formula; space group; case; theory; remark; result
gaseous Sb(CF3); -; name: (trifluoromethyl)antimony; ωB97X-D3(BJ); -; "Sb Hirshfeld charge 0.19 e; total Hirshfeld charge of the CF₃ fragment -0.19 e; Hirshfeld spin density on Sb 1.90; Hirshfeld spin population on the CF3 ligand 0.10"
gas-phase dipolar dissociation e⁻ + NbCl₅(NH₃) → NbCl₅⁻ + NH₃⁺ + e⁻; -; -; r2SCAN-D4//ωB97X-D3(BJ); not checked against measurements; Eth (thermochemical, 0 K) 8.02 eV
C vacancy with 4 N in place of 4 Si beside it near the interface of SiO2 on the polar faces of 4H-SiC; -; 4H-SiC(0001) Si-face/SiO₂, interface no. 1, 3.8 Å on the semiconductor side; DFT-HSE06; one site in one model; net spin magnetic moment in charge state 0 0.00 Bohr magnetons
bare Mo(110) surface; -; "reaction Ru(tmm)(CO)3 → Ru(tmm)(CO)3* (between the inhibitors; Ru(tmm)(CO)3 = tricarbonyl(trimethylenemethane)ruthenium) at a full inhibitor layer of (dimethylamino)trimethylsilane (bound by SiMe3(NMe2) → SiC5H14N* + ½ H2; 2.0 per nm²), surface cell area 1.54 nm², p = 10 Pa"; transition-state theory on rev-vdW-DF2//r2SCAN+rVV10; "not checked against measurements; from a constrained structure, not a true saddle; its electronic state is in doubt; the inhibitors move aside, over an unknown barrier; the top may be a constrained point on the way into the layer; with estimated vibrations"; "Arrhenius activation energy at 250 °C, relative to the adsorbed state 0.55 eV; log10 k_fwd (k_fwd in s⁻¹, adsorbed reactant) at 250 °C 6.2"
bare HfO₂(1̄11) slab of the monoclinic polymorph; -; reaction SiMe3Cl → SiMe3* + Cl* (dissociative adsorption), 1.31 nm² slab cell; ωB97M-V//r2SCAN+rVV10; "r2SCAN+rVV10 missed its lab check on barriers; a lower path may exist"; "Ea from the adsorbed state 0.40 eV; relative energy of the transition state (zero = separated reactants) -0.51 eV; reverse barrier 1.86 eV; effective energy barrier (largest climb from any state to any later state on the path) 0.40 eV"
amorphous SiO2 with 4.1 OH per nm²; -; "reaction O-H* + Hf(MeCp)2Me(OMe) → O-Hf(MeCp)2(OMe)* + CH4 (Hf(MeCp)2Me(OMe) = methoxo(methyl)bis(methylcyclopentadienyl)hafnium) at a full inhibitor layer of acetic acid (bound by AcOH + OH* → C2H3O2* + H2O; 3.4 per nm²), 1.45 nm² cell"; rev-vdW-DF2//r2SCAN+rVV10; "not checked against measurements; a spectator ligand has slipped on or left its metal; one patch of a glass that a learned potential made; the slab has a lower form"; "adsorbed-product state energy with respect to the isolated reactants -0.82 eV; energy of the separated products relative to the separated reactants -0.68 eV"
bare Cu(111); -; "reaction [C6H6N]* + Hf(MeCp)2Me(OMe) → Me* + [C6H6N]Hf(MeCp)2(OMe) (Hf(MeCp)2Me(OMe) = methoxo(methyl)bis(methylcyclopentadienyl)hafnium) at a full inhibitor layer of aniline (bound by aniline → C6H6N* + ½ H2; 5.4 per nm²), less one molecule per cell,, 1.48 nm² cell, gas at 10 Pa"; transition-state theory on optB88-vdW//r2SCAN+rVV10; "not checked against measurements; a higher saddle may lie on the way; a surface atom is drawn up, over an unknown barrier; an inhibitor lifts off the surface, over an unknown barrier; from a constrained structure, not a true saddle; with estimated vibrations"; "Arrhenius activation energy at 250 °C, relative to the adsorbed state 1.38 eV; log10 k_fwd (k_fwd in s⁻¹, adsorbed reactant) at 250 °C -1.7; log10 of the reverse rate constant in s⁻¹ at 250 °C 9.8; log10 γ (γ = reaction probability per collision) at 250 °C -14.9"
a-InGaZnO₄ cooled at a rate of 270 × 10¹² K/s; -; "Ga atom (neighbours O at 1.83, 1.84, 1.85 and 1.87 Å; nearest metal Zn at 3.01 Å; 2.47 Å from the defect) at interstitial H (charge +1; as a hydroxyl; nearest metals Ga at 2.5 Å, In at 2.7 Å, Zn at 3.0 Å, In at 3.2 Å and Ga at 3.6 Å)"; HSE06 on r2SCAN geometries; "such values missed their lab check; a learned potential made the glass"; "⁷¹Ga quadrupole coupling constant (C_Q) -12.4 MHz; EFG asymmetry parameter η 0.44"
surface step TiI₄* + SiH₃* → TiI₃* + SiH₃I* on the Si/Ti-terminated (0001) face of Ti₅Si₃; -; -; r2SCAN+rVV10//rev-vdW-DF2; "the same calculation in rev-vdW-DF2 missed its lab check; run without spin, with rev-vdW-DF2's change with spin added; the program warned about an electronic state"; Ea relative to separately adsorbed reactants 1.14 eV
an adlayer of NH3 on Si-terminated C49-TiSi2(021) (axes a < c < b); -; 1.36 nm² cell; rev-vdW-DF2; -; "eΦ at an adsorbate coverage of 0.7 per nm² 4.44 eV; mean net charge per adsorbate from Bader analysis, coverage 0.7 per nm² 0.02 e; eΦ at an adsorbate coverage of 3.7 per nm² 2.71 eV; mean net charge per adsorbate from Bader analysis, coverage 3.7 per nm² -0.05 e; eΦ at an adsorbate coverage of 5.9 per nm² 2.35 eV; mean net charge per adsorbate from Bader analysis, coverage 5.9 per nm² -0.07 e"
a Ge dangling bond (backed by three Ge) near the interface of GeO2 on Ge(001); -; 0.9 Å into the Ge from interface 1, total charge 0, reaction: Ge• + H2 → Ge-H + H; r2SCAN+rVV10; "one path at one site in one model; the end is hardly a minimum; not checked against measurements"; "reverse barrier 0.01 eV; energy of reaction (final minus initial state) 1.45 eV"
Si₂CN₄; Aea2; P incorporated on the N sublattice, 8b site, CN = 1 (C), d_avg = 1.21 Å; G0W0@r2SCAN + r2SCAN relaxation energies; "the host's gap may be too narrow; not converged with the cell's size; not checked against measurements"; "trap level Et − Ev (+/2+) 1.50 eV; trap level Et − Ev (0/+) 1.71 eV"
AlMe2(OiPr) adsorbed on bare MgO(100); -; coverage 0.71 × 10¹⁴ cm⁻², molecular state; ωB97M-V//r2SCAN+rVV10; "not checked against measurements; counts from the monomer, though the vapour can be largely dimers"; E_slab+ads − E_slab − E_ads,free -2.69 eV
polar orthorhombic (Pca21) ZrO2 with Y on 3.12% of the cation sites and Ta on 3.12% of the cation sites; -; stress-free, one quasi-random Zr30YTaO64 cell, uniform polarization reversal through the tetragonal structure; DFT (LDA); not checked against measurements; "barrier height for polarization switching 36.3 meV per formula unit; energy difference between the reversed and initial states at fixed dopant positions -1.7 meV per formula unit; half of the polarisation reversal 2P_s along the c-axis 56.1 μC/cm²"
amorphous In-Ga-Zn oxide (In:Ga:Zn = 1:3:2); -; "O atom (neighbours Ga at 1.79 Å (which has 4 O), Zn at 1.88 Å (4 O), Zn at 1.97 Å (4 O); 2.54 Å from the defect) at interstitial H (charge 0; as H on metal; nearest metals Zn at 1.8 Å, Ga at 2.4 Å, Ga at 2.6 Å, Ga at 3.1 Å and Ga at 3.3 Å)"; HSE06 on r2SCAN geometries; "a learned potential made the glass; this form is never the stable one in HSE06"; "s-projected atomic spin population (PAW sphere) 0.004 electrons; spin-up minus spin-down p occupancy of the atom's PAW sphere 0.088 electrons"
bond scission of adsorbed RhCl(CO)₂ that gives Rh(CO)₂* and Cl* on rhodium (111); -; -; RPBE//rev-vdW-DF2; this method puts whole depositions too far uphill; reaction energy at infinite separation of the adsorbed species -0.09 eV